Computed values

Within DFT (r2SCAN), GaKSb4 (Pnma, No. 62) is found to have a calculated E_g of 0.59 eV. Within DFT (r2SCAN), the (101) PbPt7S8O32 surface (P-1, No. 2) (remark: perhaps lowered by a distortion) is found to have a surface energy of 0.58 J/m². ZnHg2Se3 (Cc, No. 9) was studied in r2SCAN+rVV10, where its V/N equals 26.6 A^3/atom. Ge3TeSe2 (P3m1, No. 156) was studied in hybrid DFT (HSE06), where its calculated smallest direct gap equals 0.80 eV and its calculated E_g^SOC equals 0.69 eV.